Calculated properties

Within DFT-LDA, a neutral silicon vacancy defect (VSi) (site 3 of 4) in Si4GeSn3 (R3m) (pure-element reservoirs, 32-atom supercell) (remark: doubtful: it includes the strain energy of another functional's geometry) is found to have an E_f of 1.59 eV.
A neutral Si vacancy in GeSiCSn (R3m) (under -2% of biaxial strain in the (0001) plane (on the ordered crystal's own axes), 28-atom cell, from the pure elements) was studied in PET-MAD-S 1.6 (machine-learned potential), where its E_f equals 2.49 eV.
A neutral boron vacancy defect (VB) in WMoB (tungsten molybdenum boride) (P3m1) (pure-element reservoirs, 27-atom supercell) was studied in GGA-PBEsol, where its E_f equals 2.23 eV.
Neutral antisite palladium on the platinum sublattice (PdPt) in L11 PtPd (supercell size: 32 atoms, chemical potential limit: Pd-rich) was studied in GGA-PBE (remark: doubtful: it includes the strain energy of another functional's geometry), where its E_f equals 0.01 eV.
Within PET-OMat-S (machine-learned potential), a neutral vanadium vacancy defect (Va_V) in cubic V3Si (supercell size: 32 atoms, chemical potential limit: Si-rich) is found to have an E_f of 1.77 eV.
Neutral antisite yttrium on the indium sublattice (YIn) in Y3InN4 (yttrium indium nitride) (Pmmm) (pure-element reservoirs, 32-atom supercell) was studied in DFT-LDA (remark: doubtful: it includes the strain energy of another functional's geometry), where its E_f equals -4.36 eV.
Within GGA-PBE, a neutral selenium vacancy defect (VSe) in WMoS3Se (R3m) (pure-element reservoirs, 24-atom supercell) (remark: doubtful: it includes the strain energy of another functional's geometry) is found to have an E_f of 2.35 eV.
A neutral Mo vacancy (site 1 of 2) in MoN (P63/mmc) (32-atom cell, N-rich) was studied in PET-OMAD-S (machine-learned potential), where its E_f equals -0.51 eV.
Within PET-MAD-S 1.6 (machine-learned potential), neutral antisite arsenic on the platinum sublattice (AsPt) in PtAs2 (platinum arsenide) (P-3m1) (supercell size: 27 atoms, chemical potential limit: As-rich) (remark: doubtful: it includes the strain energy of another functional's geometry) is found to have an E_f of 0.51 eV.
A neutral nitrogen vacancy defect (VN) (next to 2 Al and 2 In) in In2AlN3 (indium aluminum nitride) (Cmc21) (pure-element reservoirs, 24-atom supercell) was studied in r2SCAN meta-GGA (remark: doubtful: it includes the strain energy of another functional's geometry), where its E_f equals 3.52 eV.
Within r2SCAN meta-GGA, a neutral tellurium vacancy defect (VTe) in PdTeSe (P3m1) (pure-element reservoirs, 27-atom supercell) (remark: doubtful: it includes the strain energy of another functional's geometry) is found to have an E_f of 1.45 eV.
Within MACE-MPA-0 (machine-learned potential), neutral antisite tellurium on the selenium sublattice (TeSe) (site 2 of 3) in a sheet of InSb3Se3Te3 (pure-element reservoirs, 20-atom supercell) is found to have an E_f of 0.18 eV.
Within rev-vdW-DF2, a neutral molybdenum vacancy defect (VMo) (site 2 of 3) in PtMo3Se8 (platinum molybdenum selenide) (Pmm2) (pure-element reservoirs, 24-atom supercell) (remark: doubtful: it includes the strain energy of another functional's geometry) is found to have an E_f of 2.30 eV.
Within r2SCAN+D3(BJ), neutral interstitial lithium (Li_i) in chalcopyrite LiInTe2 (pure-element reservoirs, 32-atom supercell) (remark: doubtful: it includes the strain energy of another functional's geometry) is found to have an E_f of -0.21 eV.
Within SCAN, neutral interstitial nitrogen (N_i) in Ti2HfCN2 (I4/mmm) (pure-element reservoirs, 30-atom supercell) (remark: doubtful: it includes the strain energy of another functional's geometry) is found to have an E_f of 2.32 eV.
Neutral antisite sulfur on the gallium sublattice (SGa) in a sheet of GaS (gallium sulfide) (supercell size: 36 atoms, chemical potential limit: S-rich) was studied in r2SCAN+rVV10 (remark: doubtful: it includes the strain energy of another functional's geometry), where its E_f equals 1.57 eV.